DFT results

* CoCs5SeO2 (P4/mmm, tetragonal): LDA+U volume 33.1 Å³/atom